DFT results

When monolayer SnS in the SnS-type structure (+2% in-plane biaxial strain, coherent polarization reversal, lattice parameters held fixed) is calculated with DFT-r2SCAN (remark: not checked against measurements), the switching barrier is 201.12 meV per 4-atom cell. When an SnS-type monolayer of GeS (uniform polarization reversal at fixed lattice) is calculated with HSE06 on r2SCAN+rVV10 geometries (remark: not checked against measurements; not at this method's own saddle), the switching barrier is 570.26 meV per 4-atom cell.